DFT results

## cesium magnesium silver telluride (CsMgAgTe<sub>2</sub>) (Cmme, orthorhombic)
PBEsol results
transverse speed of sound in a polycrystal: 1.236 km/s
elastic Debye temperature: 126.2 K

## strontium oxide (SrO<sub>2</sub>) (Cmcm, orthorhombic)
MACE-MPA-0 (machine-learned potential) results
remark: doubtful: it relaxed to a cell whose proportions differ from the given one's by over 8%
energy relative to the C2/c structure: -1.79 meV/atom